Computed values

sapphire (aluminium oxide), C replacing O, spin-1 center in the 0 charge state, symmetry close to C2 / r2SCAN on HSE06 geometries / total spin population on the Al atoms: 0.19 electrons / total spin population on the C atoms: 1.43 electrons / total spin population on the O atoms: 0.39 electrons